{"compound": "diamond cubic Si", "system": "Ta interstitial (Ta_i), charge 0, spin 1/2, about C3v symmetry, nucleus: Ta with 10 Si at 2.45 to 2.81 Å, part of the defect and with the most spin", "method": "HSE", "remark": "sensitive to the k-mesh", "∫(ρ↑ − ρ↓) dV over the atom's Voronoi cell [electrons]": 0.357, "PAW-sphere s spin population of the atom [electrons]": 0.054, "integrated d spin density inside the atomic PAW sphere [electrons]": 0.292}